First-principles data

AlIr5V4 [P4/mmm] by r2SCAN -> main component V_zz of the EFG tensor at Al -0.44 ×10²¹ V/m², quadrupole asymmetry parameter for aluminum 0.00, Al quadrupolar coupling magnitude 1.56 MHz, highest NQR transition frequency for Al 0.467 MHz
CsSb2F7 [C2/c] by r2SCAN -> elastic constant C11 38.0 GPa, elastic constant C12 11.3 GPa, elastic constant C13 15.6 GPa, elastic constant C22 11.5 GPa, elastic constant C23 12.7 GPa, elastic constant C33 33.4 GPa